compound  space group  theory  remark  energy of formation [eV per atom]
In2SnCl2Br2  C2/m  LDA  doubtful: it includes the strain energy of another functional's geometry  -0.90
potassium chromium molybdenum oxide (K3CrMo2O6)  C2/m, #12  LDA  not the ground state; doubtful: it includes the strain energy of another functional's geometry  -1.91